First-principles data

| Crystal | Case | Functional | Remark | Oxygen-17 quadrupolar coupling C_Q [MHz] |
|---|---|---|---|---|
| amorphous In-Zn oxide (In:Zn = 2:1) | O atom (bonded to 3 In and 1 Zn; to 4 In and 1 Zn without the defect; 4.00 Å from the defect) at an O vacancy holding two H (charge +2; as one H on metal and a hydroxyl; the missing O was bonded to 2 In and 2 Zn; nearest metals Zn at 2.2 Å, In at 2.2 Å, Zn at 2.3 Å, In at 2.6 Å and In at 2.9 Å) | LAK on r2SCAN geometries | such values missed their lab check; a learned potential made the glass; includes a lasting rearrangement of the glass | -1.46 |